Computed values

1. monoclinic NiZn$_3$ (No. 8), (010) slab, no spin: r2SCAN γ$_{surf}$ 1.4 J/m^2
2. cubic As$_2$S$_9$ (No. 199), (301) slab: r²SCAN+rVV10 (remark: perhaps lowered by a distortion) γ$_{surf}$ 0.1 J/m^2
3. monoclinic OsPd$_{11}$Au$_4$Sn$_{16}$ (No. 12), (110) slab: r2SCAN γ$_{surf}$ 0.9 J/m^2
4. LuCuO3 (Pnma), (301) surface: r²SCAN+U+rVV10 (remark: may be polar) γ$_{surf}$ 1.6 J/m^2